DFT results

- Ba2CuAu [P63/mmc]: r2SCAN+SOC density of states within about 0.4 eV of the Fermi level 0.753 states/eV per atom, energy of mixing from BaCu and BaAu in the P63/mmc structure -50.27 meV/atom
- MgLa2 [P4/mmm]: SOGGA density of states within about 0.4 eV of the Fermi level 1.173 states/eV per atom
- Ca<sub>2</sub>AgAuP<sub>2</sub> [C2/m]: r²SCAN density of states within about 0.4 eV of the Fermi level 0.125 states/eV per atom, highest zone-centre vibration of the computed cell 319.3 cm⁻¹, energy of mixing from CaAuP and CaAgP in the P63/mmc structure 4.710 meV/atom
- fcc Ru: PBEsol density of states within about 0.4 eV of the Fermi level 1.082 states/eV per atom, shear modulus (Hill average) 198.1 GPa, Young's modulus (Hill average) 498.7 GPa, elastic constant C11 520.4 GPa, elastic constant C12 256.0 GPa, elastic constant C44 259.9 GPa; vs expt.: Ru (P63/mmc): shear modulus = 176 GPa; Ru (hcp, P63/mmc): Young's modulus = 432 GPa